DFT results

Q: What does PBEsol ΔSCF on r2SCAN+rVV10 geometries give for a surface Ni atom (bonded to 4 Si, and to 2 C of the adsorbate; 0.2 Å above the adsorbate-free surface's top heavy atom) beside intact adsorbed CoCp(CO)2 on clean (010)-oriented NiSi surface (Pnma convention, b shorter than a and c) (coverage 0.89 × 10¹⁴ cm⁻²) (remark: its lab check passed, but had no case like this; the thin slab distorts; the surface is metastable, as it has a lower form; partly dissociated, with a bond stretched by over 18%; a bond of the surface opens)?
A: The Ni 2p3/2 relative binding energy (substrate line set to zero) is -0.61 eV.